Task: estimate the r2SCAN on r2SCAN+rVV10 geometries result for a V atom (in Cl2OV; bonded to O and 2 Cl, and to Si of the surface) of the adsorbed product of the step Si-H* + VOCl3 → Si-VOCl2* + HCl on dimerized Si(100) (2×1) with a monolayer of H, one on each dimer atom (surface coverage 0.85 nm⁻²) (remark: the product may have lower forms).
Answer: Bader charge of V (ground state) 1.66 e

Task: estimate the r²SCAN result for V on Ta's site in amorphous Ta4N (mean over sites) (remark: a learned potential made the glass).
Answer: Bader charge of V 0.56 e, Bader volume of V 12.4 Å³, magnetic moment of V 0.3 μB and distance from V to its nearest atom 2.04 Å

Q: What does r2SCAN on r2SCAN+rVV10 geometries give for a V atom (in Cl2OV; bonded to O and 2 Cl, and to 3 O of the surface) of the adsorbed product of the step O-H* + VOCl3 → O-VOCl2* + HCl on hydroxylated alpha-phase Al2O3 (0001) with 15.3 × 10¹⁴ bridging OH groups per cm² (surface coverage 0.73 nm⁻²) (remark: the product may have lower forms)?
A: The Bader charge of V (ground state) is 2.15 e.

Q: What does r²SCAN give for the vanadium interstitial in ZrSi2 [Cmcm]?
A: The Bader charge of V is 0.42 e, the magnetic moment of V is 0 μB, the relaxation volume is 18.3 Å³, the shortest V-Si distance is 2.28 Å and the shortest V-Zr distance is 2.84 Å.

Task: estimate the r²SCAN result for vanadium in place of an tungsten atom in amorphous Ta40W35Si25 (averaged over sites) (remark: a learned potential made the glass).
Answer: Bader charge of V 0.63 e, Bader volume of V 11.3 Å³, magnetic moment of V 0 μB and distance from V to its nearest atom 2.41 Å